Within r2SCAN+rVV10, rhombohedral Ti4CO2 in R3m is found to have a computed Eg of 0.00 eV.

ThVB4 in Cmmm was studied in DFT-HSE06, where its computed Eg equals 0.00 eV.

Within r2SCAN+U+rVV10, orthorhombic NdNi2SbO6 in Pnma (remark: 4f levels left out) is found to have a computed Eg of 3.17 eV.

Within DFT-HSE06, tetragonal CuMg2GaS4 in I-4 is found to have a computed Eg of 2.98 eV.

Within GW (G0W0@HSE06), hexagonal NaMo3Se3 in P63/m (start: HSE06) is found to have a computed Eg of 0.40 eV.

Within DFT-r2SCAN, orthorhombic Zn3(PO4)2 in Aea2 is found to have a computed Eg of 3.94 eV.

tetragonal Mn2GeO4 in I-42d was studied in DFT-HSE06, where its computed Eg equals 3.26 eV.

Within DFT-HSE06, tetragonal HfWO4 in P-421m is found to have a computed Eg of 0.00 eV.

Within DFT-r2SCAN, tetragonal Co2Al3Si in P4/nmm is found to have a computed Eg of 0.00 eV.

monoclinic Fe3CrO6 in Cm was studied in DFT-HSE06, where its computed Eg equals 3.21 eV.

Within DFT-HSE06, chalcopyrite ZnGeAs2 in I-42d is found to have a computed Eg of 1.12 eV. Measurements on ZnGeAs2 (I-42d) find a band gap of 1.15 eV (chalcopyrite, 300 K).

Within DFT-r2SCAN, hexagonal TaPt2B in P6222 is found to have a computed Eg of 0.00 eV.